When a shorted FeCAP made of (001)-oriented Pca21 HfO2 and (111)-oriented, titanium-terminated TiN electrodes (8 cation planes thick, rock-salt TiN strained to fit the film, abrupt single-domain model, polarization counted from cubic fluorite, with 1/2 F added for each outermost cation at its top interface, polarized toward the top interface) is calculated with RPBE on r2SCAN+rVV10 geometries (remark: not checked against measurements; includes any change in the interface's reconstruction), the energy change from the stoichiometric interface (relative to F2 at 0 K, uncorrected) is -4.23 eV per F added. When a wurtzite Al0.67Sc0.33N(0001) capacitor with short-circuited Pt(111) electrodes (8 cation planes thick, ordered alloy with zigzag chains of the rarer cation, fcc Pt strained to fit the film, single domain, with 1/3 F added for each outermost cation at its top interface, polarized away from the top interface) is calculated with r2SCAN+rVV10 (remark: not checked against measurements; an interface reacted; includes any change in the interface's reconstruction), the energy change from the stoichiometric interface (relative to F2 at 0 K, uncorrected) is -2.45 eV per F added.